Crystal, Symmetry, Case, Method, Remark, Defect formation energy [eV]
triclinic CuAl7, No. 1, "point defect Cu_{Al} (q = 0) (next to 12 Al), in the aluminum-rich limit, using a cell of 32 atoms", TM, doubtful: it includes the strain energy of another functional's geometry, -0.01